Relaxed structures from a DFT study of Fe in place of Ti at the 180° domain wall on (110) in tetragonal PbTiO3

They can include metastable forms and reference structures, such as a clean host or a free molecule. Learned potentials proposed many of the starting structures, and made any amorphous part.

The defect with the wall at one place (FeO132Pb44Ti43, charge -1, net moment 5 μB), relaxed in r2SCAN+rVV10:
220
Lattice="8.2658 5.5229 0 -8.2658 5.5229 0 -0.0016 2.7615 30.3827" pbc="T T T"
O -2.08 2.478 0.036
O 2.053 2.478 0.035
O -2.079 8.001 0.036
O 2.053 8.001 0.036
Pb -0.286 1.223 1.426
O -4.06 3.875 1.404
Ti -2.261 3.939 1.369
O 0.072 3.875 1.403
Ti 1.871 3.938 1.369
O 4.205 3.875 1.403
Pb -4.42 6.746 1.426
Pb -0.286 6.747 1.427
Pb 3.846 6.746 1.427
O 0.072 9.398 1.404
Ti -2.261 9.462 1.369
Ti 1.872 9.462 1.369
O -1.938 2.522 2.775
O 2.194 2.521 2.774
O -6.081 5.289 2.759
O -1.948 5.289 2.759
O 2.184 5.29 2.758
O 6.317 5.29 2.759
O -1.938 8.044 2.775
O 2.195 8.044 2.775
O 0.101 1.148 4.116
Pb -4.494 3.925 4.139
Pb -0.361 3.925 4.14
Pb 3.772 3.925 4.139
Ti -6.388 6.681 4.145
O -4.032 6.671 4.116
Ti -2.255 6.681 4.145
O 0.101 6.671 4.116
Ti 1.878 6.681 4.145
O 4.234 6.671 4.116
Ti 6.011 6.681 4.144
Pb -0.36 9.447 4.139
O -1.937 2.524 5.531
O 2.195 2.525 5.528
O -6.067 5.288 5.518
O -1.933 5.289 5.519
O 2.199 5.288 5.517
O 6.332 5.288 5.518
O -1.937 8.047 5.529
O 2.196 8.047 5.53
Pb -0.357 1.154 6.921
O -4.025 3.913 6.908
Ti -2.256 3.916 6.909
O 0.108 3.914 6.908
Ti 1.877 3.915 6.908
O 4.24 3.913 6.904
Pb -4.491 6.678 6.921
Pb -0.357 6.677 6.922
Pb 3.776 6.678 6.923
Ti -2.257 9.439 6.907
O 0.107 9.435 6.906
Ti 1.876 9.437 6.908
O -1.928 2.537 8.289
O 2.203 2.534 8.282
O -6.063 5.3 8.275
O -1.929 5.298 8.28
O 2.205 5.299 8.276
O 6.337 5.299 8.278
O -1.931 8.057 8.284
O 2.206 8.059 8.286
O 0.105 1.154 9.657
Pb -4.492 3.918 9.671
Pb -0.355 3.918 9.671
Pb 3.776 3.92 9.678
Ti -6.391 6.679 9.677
O -4.029 6.676 9.657
Ti -2.26 6.682 9.676
O 0.108 6.673 9.66
Ti 1.878 6.675 9.681
O 4.245 6.676 9.659
Ti 6.015 6.678 9.682
Pb -0.357 9.442 9.673
O 2.194 2.535 11.037
O -6.08 5.282 11.028
O -1.94 5.285 11.036
O 2.2 5.29 11.03
O 6.333 5.284 11.035
O -1.929 8.05 11.041
O 2.203 8.05 11.047
O -1.93 2.528 11.054
O -4.033 3.916 12.449
Ti -2.254 3.936 12.434
Ti 1.878 3.918 12.444
Pb -0.353 6.704 12.444
O -4.028 9.437 12.438
Ti -2.247 9.45 12.444
O 0.092 9.431 12.446
Ti 1.873 9.454 12.435
O 0.095 3.91 12.453
Pb -4.505 6.709 12.473
Pb 3.78 6.699 12.454
Pb 7.914 6.704 12.473
O -1.925 5.272 13.797
O 2.199 5.294 13.791
O -1.967 8.03 13.798
O 2.175 8.046 13.814
O 6.301 8.05 13.813
O -6.075 8.081 13.786
O -1.962 10.797 13.791
O 2.183 10.791 13.78
Pb -0.249 4.013 15.15
Pb 3.871 4.035 15.138
O -4.03 6.605 15.172
O 0.077 6.607 15.177
O 4.213 6.613 15.181
Fe -6.377 6.723 15.184
Ti -2.225 6.731 15.199
Ti 1.884 6.723 15.204
Ti 6.043 6.727 15.205
Pb 3.86 9.589 15.155
Pb -0.184 9.659 15.186
O -0.031 12.115 15.209
O -2.058 5.215 16.532
O 2.071 5.229 16.534
O -2.092 10.737 16.548
O 2.029 10.715 16.547
O -2.121 7.971 16.631
O 2.024 7.971 16.628
O 6.148 7.981 16.632
O -6.265 7.998 16.671
Ti 2.212 3.932 17.92
Ti -1.929 3.959 17.942
Ti -1.928 9.472 17.94
Ti 2.211 9.48 17.945
Pb 0.242 12.313 17.886
O -0.124 3.867 17.982
Pb -3.916 6.792 17.961
Pb 0.235 6.772 17.99
Pb 4.354 6.776 17.964
O -4.245 9.382 17.98
O -0.123 9.379 17.969
O 4.018 9.385 17.971
O -2.231 5.283 19.337
O 1.895 5.29 19.34
O -2.225 10.799 19.345
O 1.915 10.802 19.346
O -2.247 8.039 19.358
O 1.885 8.04 19.36
O 6.023 8.043 19.361
O -6.365 8.057 19.382
Pb 0.313 3.92 20.688
Ti -6.062 6.686 20.699
O -4.283 6.667 20.707
Ti -1.933 6.684 20.708
O -0.156 6.671 20.705
Ti 2.205 6.674 20.703
O 3.982 6.665 20.704
Ti 6.348 6.682 20.699
Pb 4.442 9.446 20.702
Pb -3.827 9.453 20.698
Pb 0.311 9.455 20.703
O -0.145 12.191 20.724
O -2.252 5.287 22.104
O 1.883 5.286 22.106
O -6.378 8.037 22.125
O -2.248 8.041 22.113
O 1.884 8.041 22.114
O 6.018 8.041 22.114
O -2.251 10.811 22.106
O 1.882 10.809 22.109
Ti -1.924 3.911 23.473
O -0.157 3.907 23.49
Ti 2.207 3.91 23.473
Pb -3.826 6.675 23.464
Pb 0.311 6.675 23.464
Pb 4.445 6.675 23.46
O -4.289 9.431 23.488
Ti -1.927 9.437 23.473
O -0.158 9.43 23.486
Ti 2.207 9.435 23.471
O 3.976 9.43 23.485
Pb 0.31 12.198 23.46
O -2.252 5.288 24.868
O 1.881 5.289 24.87
O -2.25 8.047 24.864
O 1.882 8.048 24.866
O 6.016 8.048 24.865
O -6.381 8.05 24.871
O -2.25 10.811 24.87
O 1.884 10.81 24.871
Pb 0.308 3.922 26.238
Ti -6.065 6.68 26.239
Ti -1.932 6.68 26.239
Ti 2.202 6.68 26.238
Ti 6.334 6.68 26.24
Pb -3.826 9.446 26.238
Pb 0.309 9.446 26.238
Pb 4.44 9.445 26.238
O -4.287 6.67 26.274
O -0.155 6.671 26.273
O 3.979 6.67 26.273
O -0.154 12.194 26.276
O -2.239 5.289 27.631
O 1.894 5.289 27.631
O -6.382 8.041 27.621
O -2.249 8.042 27.618
O 1.884 8.042 27.618
O 6.016 8.042 27.618
O -2.239 10.812 27.631
O 1.894 10.812 27.633
Ti -1.928 3.938 29.014
O -0.129 3.875 28.989
Pb -3.903 6.745 28.952
Pb 0.231 6.745 28.952
Pb 4.362 6.745 28.953
O -4.261 9.398 28.988
O -0.129 9.398 28.988
O 4.004 9.398 28.988
Ti -6.061 9.461 29.014
Ti -1.928 9.461 29.015
Ti 2.205 9.461 29.014
Pb 0.23 12.268 28.952
O -6.243 8.003 30.358
O -2.11 8.002 30.356
O 2.023 8.002 30.356
O 6.155 8.002 30.356

The defect with the wall at one place (FeO132Pb44Ti43, charge -1, net moment 5 μB), relaxed in r2SCAN+rVV10:
220
Lattice="8.2658 5.5229 0 -8.2658 5.5229 0 -0.0016 2.7615 30.3827" pbc="T T T"
O -2.088 2.474 0.044
O 2.044 2.473 0.043
O -2.088 7.996 0.044
O 2.045 7.996 0.044
Pb -0.296 1.224 1.416
O -4.071 3.872 1.409
Ti -2.272 3.938 1.364
O 0.062 3.872 1.409
Ti 1.861 3.938 1.364
O 4.195 3.872 1.409
Pb -4.43 6.747 1.417
Pb -0.296 6.747 1.416
Pb 3.836 6.747 1.417
O 0.062 9.395 1.41
Ti -2.272 9.461 1.364
Ti 1.861 9.461 1.364
O -1.948 2.52 2.781
O 2.185 2.52 2.78
O -6.092 5.286 2.764
O -1.959 5.285 2.765
O 2.174 5.286 2.764
O 6.307 5.285 2.766
O -1.948 8.043 2.781
O 2.185 8.043 2.781
O 0.091 1.146 4.122
Pb -4.503 3.923 4.131
Pb -0.369 3.923 4.131
Pb 3.763 3.923 4.131
Ti -6.398 6.679 4.14
O -4.042 6.669 4.122
Ti -2.264 6.679 4.14
O 0.091 6.669 4.123
Ti 1.869 6.68 4.141
O 4.224 6.669 4.122
Ti 6.002 6.679 4.14
Pb -0.369 9.446 4.131
O -1.946 2.521 5.536
O 2.186 2.522 5.533
O -6.075 5.288 5.524
O -1.942 5.289 5.527
O 2.191 5.289 5.525
O 6.324 5.289 5.527
O -1.946 8.044 5.536
O 2.187 8.044 5.534
Pb -0.365 1.154 6.909
O -4.033 3.911 6.909
Ti -2.265 3.914 6.903
O 0.1 3.912 6.912
Ti 1.869 3.914 6.904
O 4.233 3.911 6.909
Pb -4.5 6.677 6.909
Pb -0.365 6.676 6.91
Pb 3.768 6.677 6.911
Ti -2.265 9.437 6.903
O 0.099 9.433 6.911
Ti 1.868 9.436 6.904
O -1.935 2.534 8.291
O 2.195 2.532 8.285
O -6.073 5.296 8.283
O -1.939 5.295 8.288
O 2.196 5.295 8.285
O 6.329 5.294 8.289
O -1.937 8.056 8.29
O 2.198 8.056 8.288
O 0.1 1.154 9.666
Pb -4.495 3.916 9.671
Pb -0.357 3.915 9.667
Pb 3.771 3.916 9.672
Ti -6.396 6.678 9.67
O -4.034 6.677 9.664
Ti -2.267 6.678 9.667
O 0.102 6.677 9.669
Ti 1.873 6.677 9.673
O 4.24 6.677 9.668
Ti 6.009 6.678 9.672
Pb -0.357 9.44 9.667
O 2.189 2.539 11.038
O -6.078 5.294 11.039
O -1.936 5.3 11.048
O 2.2 5.301 11.046
O -1.935 8.057 11.046
O 2.2 8.055 11.044
O -1.933 2.535 11.051
O 6.333 5.298 11.052
O -4.03 3.917 12.419
Ti -2.262 3.925 12.427
O 0.094 3.915 12.43
Ti 1.867 3.91 12.438
Pb -0.355 6.683 12.422
Pb 3.772 6.681 12.428
O -4.029 9.439 12.418
Ti -2.261 9.436 12.428
O 0.094 9.439 12.43
Ti 1.867 9.449 12.436
Pb -4.519 6.682 12.461
Pb 7.909 6.682 12.453
O -1.929 5.292 13.814
O 2.194 5.301 13.813
O 2.191 8.048 13.804
O -6.068 8.08 13.783
O -1.933 8.054 13.804
O 6.309 8.058 13.804
O -1.955 10.813 13.812
O 2.197 10.795 13.791
Pb -0.349 3.891 15.186
Pb 3.754 3.896 15.187
Fe -6.417 6.685 15.18
O -3.994 6.679 15.229
Ti -2.22 6.69 15.192
O 0.108 6.676 15.224
Ti 1.886 6.688 15.189
O 4.231 6.678 15.227
Ti 6.023 6.689 15.187
Pb -0.344 9.507 15.191
Pb 3.756 9.486 15.188
O -0.012 12.194 15.255
O -1.93 5.298 16.589
O 2.19 5.307 16.591
O 2.199 8.048 16.573
O -6.062 8.074 16.599
O -1.922 8.052 16.575
O 6.304 8.056 16.581
O -1.97 10.816 16.595
O 2.194 10.804 16.612
Pb -4.431 6.736 17.837
Pb -0.237 12.26 17.8
O 0.08 3.884 17.942
Ti 1.883 3.931 17.948
Pb -0.263 6.747 17.892
Pb 3.873 6.743 17.867
O 0.082 9.415 17.944
Ti -2.246 3.945 17.963
O -4.047 9.411 17.96
O 4.219 9.413 17.956
Ti -2.249 9.46 17.963
Ti 1.887 9.471 17.956
O -6.204 8.021 19.335
O -2.053 8.014 19.322
O 2.068 8.01 19.322
O 6.196 8.023 19.328
O -2.084 5.246 19.381
O 2.04 5.244 19.387
O -2.093 10.761 19.387
O 2.04 10.762 19.391
Pb 0.259 3.972 20.73
Ti -6.036 6.701 20.689
Ti -1.908 6.701 20.693
Ti 2.225 6.697 20.683
Ti 6.365 6.701 20.676
Pb -3.887 9.51 20.733
Pb 0.252 9.511 20.737
Pb 4.387 9.499 20.735
O -4.238 6.642 20.755
O -0.107 6.641 20.753
O 4.026 6.639 20.751
O -0.105 12.163 20.762
O -2.231 5.287 22.124
O 1.903 5.286 22.127
O -6.355 8.047 22.111
O -2.223 8.048 22.106
O 1.909 8.05 22.107
O 6.041 8.048 22.107
O -2.231 10.81 22.126
O 1.903 10.812 22.129
Pb -3.813 6.685 23.441
Pb 0.322 6.686 23.439
Pb 4.456 6.686 23.434
Pb 0.319 12.209 23.438
Ti -1.917 3.916 23.467
O -0.14 3.906 23.465
Ti 2.216 3.919 23.47
O -4.273 9.43 23.465
Ti -1.918 9.444 23.467
O -0.141 9.431 23.463
Ti 2.216 9.44 23.468
O 3.993 9.43 23.464
O -2.238 5.277 24.882
O 1.894 5.277 24.884
O -6.372 8.045 24.867
O -2.239 8.044 24.864
O 1.893 8.044 24.865
O 6.027 8.045 24.865
O -2.238 10.8 24.884
O 1.895 10.799 24.885
Pb 0.314 3.924 26.235
Ti -6.062 6.68 26.23
Ti -1.928 6.681 26.229
Ti 2.205 6.681 26.231
Ti 6.337 6.681 26.231
Pb -3.819 9.447 26.234
Pb 0.314 9.447 26.234
Pb 4.447 9.447 26.233
O -4.284 6.669 26.282
O -0.151 6.669 26.282
O 3.982 6.669 26.283
O -0.152 12.192 26.283
O -2.243 5.293 27.64
O 1.89 5.293 27.641
O -6.385 8.043 27.621
O -2.252 8.043 27.621
O 1.881 8.044 27.62
O 6.014 8.044 27.621
O -2.244 10.816 27.641
O 1.889 10.816 27.641
Pb -3.908 6.742 28.938
Pb 0.225 6.742 28.938
Pb 4.357 6.742 28.939
Pb 0.225 12.265 28.938
Ti -1.935 3.938 29.01
O -0.135 3.877 28.991
O -4.268 9.4 28.991
O -0.135 9.4 28.991
O 3.998 9.4 28.991
Ti -6.067 9.46 29.011
Ti -1.934 9.46 29.011
Ti 2.199 9.46 29.011
O -6.252 8.003 30.361
O -2.119 8.003 30.362
O 2.014 8.002 30.361
O 6.147 8.003 30.362
